crystal  symmetry  case  functional  remark  result  measured
InAl5P6  P3m1  -  PET-OMat-S (machine-learned potential)  -  bulk elastic modulus 77 GPa  -
CaNiF6  R-3  +4.5% uniaxial strain along [1-100]  r²SCAN+rVV10  -  strain energy 1.789 meV per atom; uniaxial stress σ (positive in tension) 1.035 GPa  -
BeHgS2  R3m  -  DFT-LDA  -  me* 0.13 mₑ  -
Nb3SeTe8  C2/m  -  MS-PBEl  doubtful: it includes the strain energy of another functional's geometry  heat of formation -0.22 eV atom⁻¹  -
GeO2  Ama2  -  WC  -  computed smallest valence-to-conduction band gap at the same k-point 3.906 eV  GeO2 (rutile, P42/mnm): band gap = 4.6 eV
Nb2Pt  P4/nmm  -  HSEsol  -  computed bandgap energy 0.00 eV  Nb2Pt (P42/mnm): band gap = 0 eV (a metal, no gap)
ScAl3N4  R3m  +0.75% biaxial strain in the (0001) plane  HSE06 hybrid DFT  -  computed bandgap energy 4.20 eV  -
LaPbO2Br  I4mm  +1% biaxial strain in the (001) plane  r2SCAN meta-GGA  -  softest optical mode frequency at q = 0 (negative if unstable) 61.52 cm^-1; direction-averaged optical dielectric constant 4.529; mean long-wavelength refractive index 2.128; signed birefringence (nε − nω) -0.117  -
Al2CN2O2  P6_3/mmc  -  SevenNet-l3i5 (machine-learned potential)  -  softest optical mode frequency at q = 0 (negative if unstable) 32.18 cm^-1  -
SrPbWO6  P312  -  DFT (PBEsol)  -  elastic Debye temperature θD 284.1 K  -
Ba3Sc2Cu2O5Se2  I4/mmm  -  r2SCAN meta-GGA  without LO-TO splitting  ω_max(Γ) 720 cm^-1  -
Hf2PdSi2  Immm  -  mBEEF  -  heat of formation -0.86 eV atom⁻¹  -
Cs2AuF  R-3m  -  SCAN  doubtful  reciprocal of the direction-averaged inverse hole effective mass 3.030 mₑ  -
BaSnF6  R-3m  -  DSH  -  computed smallest valence-to-conduction band gap at the same k-point 11.18 eV  -
MgPb2Sn2Se5  Imm2  -  HSE06 hybrid DFT  -  computed bandgap energy 0.41 eV  -
ullmannite-type IrBiS  -  -  DFT (PBEsol)  -  mean atomic volume 19.2 Å^3/atom  -
chalcostibite CuSbS2  -  -2.4% uniaxial strain along [010]  DFT (PBEsol)  -  softest optical mode frequency at q = 0 (negative if unstable) 32.05 cm^-1  -
PbSnTe2  R3m  -  HSE06 hybrid DFT  -  softest optical mode frequency at q = 0 (negative if unstable) 41.74 cm^-1  -
ScNbGa  P4/nmm  -  r²SCAN+D3(BJ)  -  computed bandgap energy 0.00 eV  -
Si7Ge9  P3m1  -  PET-OMAD-S (machine-learned potential)  -  mean atomic volume 21.4 Å^3/atom  -
Rb4BiAsSb4  Fmm2  -  HSE06 hybrid DFT  -  computed smallest valence-to-conduction band gap at the same k-point 0.569 eV; reciprocal of the direction-averaged inverse hole effective mass 0.394 mₑ  -
TiTa2Cr  P4/mmm  -  DFT (PBEsol)  without LO-TO splitting  ω_max(Γ) 249 cm^-1  -
NbCo5  F-43m  at 6 GPa  DFT (PBEsol)  -  density of electronic states g(E) within roughly 0.2 eV on either side of the Fermi level 1.603 states/eV per atom; spin polarization near the Fermi level -66.78 %; max. atomic spin moment ms 1.548 μB  -
In7P3Bi2Sb2  R3m  -  rev-vdW-DF2  doubtful: it includes the strain energy of another functional's geometry  heat of formation -0.02 eV atom⁻¹  -
In2Te5(I)  Cc  -  r²SCAN+rVV10  -  heat of formation -0.30 eV atom⁻¹  In2Te5 (phase not stated): formation enthalpy = -45.8 kcal/mol, or -0.284 eV/atom (298 K)
Rb2SnCl6  P-3m1  -  r2SCAN meta-GGA  -  crystallographic density Dx 3.168 g/cm^3; mean distance to the closest neighbouring atom 2.691 Å; unit-cell edge length a 7.112 Å; lattice constant c 6.012 Å; avg. NN distance at the Sn site (6 neighbors) 2.450 Å  -
ScPd2Zn  P4/mmm  -  PET-OMat-S (machine-learned potential)  -  Voigt–Reuss–Hill shear modulus 24.53 GPa; E_VRH 68.86 GPa; single-crystal elastic constant C11 141.7 GPa; single-crystal elastic constant C12 99.97 GPa; single-crystal elastic constant C13 110.8 GPa; single-crystal elastic constant C33 145.4 GPa  -
Cs3F2I  P-3m1  -  TASK  -  computed smallest valence-to-conduction band gap at the same k-point 6.227 eV  -
Ba3SrHf4O12  Amm2  -  r2SCAN meta-GGA  -  computed bandgap energy 4.32 eV  -
LaCuBi2  P4/nmm  -  DFT (PBEsol)  doubtful  density of electronic states g(E) within roughly 0.2 eV on either side of the Fermi level 0.359 states/eV per atom  -
Mn2W  C2/m  -  SevenNet-l3i5 (machine-learned potential)  -  Voigt–Reuss–Hill shear modulus 73.63 GPa; E_VRH 202.3 GPa; Poisson's ratio (Voigt–Reuss–Hill average) 0.374; longitudinal sound speed in the polycrystalline material 5.317 km s⁻¹; shear sound speed (polycrystalline) 2.386 km s⁻¹; elastic Debye temperature θD 344.6 K  -
Ba2RuAlO6  Fm-3m  +3% shear strain between [110] and [001]  rev-vdW-DF2  not the ground state  net magnetization 0.29 Bohr magnetons per atom  -